Computed values

Crystal & Symmetry & System & Theory & Remark & Conduction-band effective mass [m0] & experimental value \\
\hline
Rb2AgRhCl6 & Fm-3m & - & HSE06 & - & 0.43 & - \\
CH$_{4}$N$_{2}$Se & P4/nmm & at 0.5 GPa & rev-vdW-DF2 & - & 0.79 & - \\
Li$_{3}$YAs$_{2}$ & P-3m1 & - & HSE06 & - & 0.31 & - \\
Ca$_{2}$Ti$_{2}$SnO$_{8}$ & C2/m & - & PBEsol & doubtful & 2.08 & - \\
Li$_{2}$PbI$_{4}$ & Imma & - & PBEsol & - & 0.16 & - \\
W$_{2}$Mo$_{2}$SSe$_{7}$ & P3m1 & +1.5% (0001) biaxial strain & r²SCAN+rVV10 & - & 0.63 & - \\
Hf$_{2}$ZrNi$_{4}$As$_{4}$ & I-42m & fixed Hf$_{2}$ZrNi$_{4}$Sb$_{4}$ cell & HSE06 & doubtful & 0.45 & - \\
Pb$_{4}$CdS$_{4}$Se & R3m & - & PBEsol & - & 0.14 & - \\
Zn$_{2}$SiTe$_{4}$ & I-42m & - & r2SCAN & - & 0.57 & - \\
C$_{4}$H$_{6}$N$_{2}$O$_{4}$ & P-1 & at 1 GPa & r²SCAN+D3(BJ) & doubtful & 5.08 & - \\
BaBiSbB$_{2}$O$_{7}$ & R3 & - & HSE06 & - & 0.60 & - \\
Na$_{2}$SiMoN$_{4}$ & I-4 & - & mBJ+SOC & - & 1.52 & - \\
C$_{3}$H$_{3}$N$_{7}$O$_{3}$ & P-1 & +1.6% (100) biaxial strain & HSE06+D3 & - & 8.03 & - \\
2H-Si & - & sheared by +2.25% between the [11-20] and [0001] axes & GFN1-xTB (tight binding) & doubtful & 0.34 & unstrained Si (phase not stated): electron mass = 0.19 m_e (smallest effective mass) \\
CaAl$_{2}$S$_{4}$ & I422 & - & r2SCAN & doubtful & 0.56 & - \\
MgSnS$_{2}$ & P4/nmm & - & LDA & - & 1.78 & - \\
Li2MgCl4 & Cmmm & on the lattice of Li2MgBr4 & PBEsol+D3(BJ) & - & 0.44 & - \\
Ga$_{3}$BP$_{4}$ & I-42m & at 6 GPa & PBEsol & - & 0.31 & - \\
C$_{20}$H$_{18}$ & C2 & +2.4% (001) biaxial strain & rVV10 & - & 3.64 & - \\
ScPb$_{2}$TaO$_{6}$ & P2$_{1}$/c & - & LDA & - & 0.33 & - \\
Li$_{3}$PSSe$_{3}$ & Cm & - & HSE06 & doubtful & 1.01 & - \\
LaInS$_{2}$ & R-3m & - & PBEsol & - & 1.01 & - \\
trirutile-type MgTa$_{2}$O$_{6}$ & - & -4.5% (001) biaxial strain & SCAN+rVV10 & doubtful & 1.32 & - \\
CaB$_{2}$F$_{8}$ & P-3m1 & (0001) biaxial strain, ε$_{∥}$ = +1.6%, ε$_{⊥}$ = 0 & r²SCAN+rVV10 & - & 0.82 & - \\
Ga$_{2}$Te$_{2}$ClBr & P-1 & P-1 configuration, 50% heteroatomic pairs & r²SCAN+D4 & - & 0.35 & - \\
PF3 & P63 & at 1 GPa & MVS & doubtful & 2.16 & - \\
Na$_{3}$NbSe$_{2}$Te$_{2}$ & Fmm2 & - & optB88-vdW & - & 0.77 & - \\
PbZrSi$_{2}$O$_{7}$ & C2 & fixed CaZrSi$_{2}$O$_{7}$ cell & r2SCAN & - & 1.05 & - \\
LiTiRhSn & F-43m & - & LDA & - & 0.87 & - \\
InGaS3 & Cmc21 & -1% uniaxial strain along [001] & r²SCAN+D3(BJ) & - & 0.24 & - \\
RbI & R3m & - & HISS & - & 0.35 & RbI (Fm-3m): electron mass = 0.72 m_e (polaron mass, cyclotron resonance) \\
Sr$_{2}$TeSeV$_{4}$O$_{16}$ & C2/m & - & r2SCAN & - & 1.13 & - \\